LaPd3As2 [C2/m] by r²SCAN -> La 5d PDOS at E_F (states/eV/La atom) 0.44, La 4f PDOS at E_F (states/eV/La atom) 0.072, Pd 4d PDOS at E_F (states/eV/Pd atom) 0.32, As 4s PDOS at E_F (states/eV/As atom) 0.023, As 4p PDOS at E_F (states/eV/As atom) 0.41
Ag4Ge2Te5 [R-3m, #166] by r²SCAN+rVV10 -> Ag 4d PDOS at E_F (states/eV/Ag atom) 0.17, Ge 4s PDOS at E_F (states/eV/Ge atom) 0.15, Ge 4p PDOS at E_F (states/eV/Ge atom) 0.077, Te 5s PDOS at E_F (states/eV/Te atom) 0.005, Te 5p PDOS at E_F (states/eV/Te atom) 0.69
CoTaTi [Fddd, #70] by r²SCAN -> Ti 3d PDOS at E_F (states/eV/Ti atom) 1.10, Ta 5d PDOS at E_F (states/eV/Ta atom) 0.79, Co 3d PDOS at E_F (states/eV/Co atom) 0.57
ZrAg3F8 [Pm-3m, #221] by r²SCAN -> Ag 4d PDOS at E_F (states/eV/Ag atom) 2.11, Zr 4d PDOS at E_F (states/eV/Zr atom) 0.048, F 2p PDOS at E_F (states/eV/F atom) 0.25
BiPd3Ca [Imma, #74] by r²SCAN -> Ca 3d PDOS at E_F (states/eV/Ca atom) 0.14, Pd 4d PDOS at E_F (states/eV/Pd atom) 0.23, Bi 6s PDOS at E_F (states/eV/Bi atom) 0.056, Bi 6p PDOS at E_F (states/eV/Bi atom) 0.37
Pt2LaSrAs2 [P-3m1, #164] by r²SCAN -> Sr 4d PDOS at E_F (states/eV/Sr atom) 0.091, La 5d PDOS at E_F (states/eV/La atom) 0.16, La 4f PDOS at E_F (states/eV/La atom) 0.042, Pt 5d PDOS at E_F (states/eV/Pt atom) 0.18, As 4s PDOS at E_F (states/eV/As atom) 0.019, As 4p PDOS at E_F (states/eV/As atom) 0.21
ZnRu2Cr [P4/mmm, #123] by r²SCAN -> Cr 3d PDOS at E_F (states/eV/Cr atom) 1.40, Ru 4d PDOS at E_F (states/eV/Ru atom) 0.73, Zn 3d PDOS at E_F (states/eV/Zn atom) 0.025
ZrHf2Ca3P6 [C2/m, #12] by r²SCAN -> Ca 3d PDOS at E_F (states/eV/Ca atom) 0.071, Hf 5d PDOS at E_F (states/eV/Hf atom) 0.13, Zr 4d PDOS at E_F (states/eV/Zr atom) 0.17, P 3p PDOS at E_F (states/eV/P atom) 0.093
SnIn2NiTe [P4/mmm, #123] by r²SCAN+rVV10 -> Ni 3d PDOS at E_F (states/eV/Ni atom) 0.22, In 5s PDOS at E_F (states/eV/In atom) 0.058, In 5p PDOS at E_F (states/eV/In atom) 0.15, Sn 5s PDOS at E_F (states/eV/Sn atom) 0.055, Sn 5p PDOS at E_F (states/eV/Sn atom) 0.13, Te 5s PDOS at E_F (states/eV/Te atom) 0.004
MoMn2B4 [Immm] by r²SCAN -> Mo 4d PDOS at E_F (states/eV/Mo atom) 0.57, Mn 3d PDOS at E_F (states/eV/Mn atom) 0.64, B 2p PDOS at E_F (states/eV/B atom) 0.077
HoPdTl [P-62m] by r²SCAN -> Ho 5d PDOS at E_F (states/eV/Ho atom) 1.01, Pd 4d PDOS at E_F (states/eV/Pd atom) 0.19, Tl 6s PDOS at E_F (states/eV/Tl atom) 0.029, Tl 6p PDOS at E_F (states/eV/Tl atom) 0.80
AlZnZr4N2 [P-6m2, #187] by r²SCAN -> Zr 4d PDOS at E_F (states/eV/Zr atom) 0.55, Zn 3d PDOS at E_F (states/eV/Zn atom) 0.016, Al 3p PDOS at E_F (states/eV/Al atom) 0.092, N 2p PDOS at E_F (states/eV/N atom) 0.038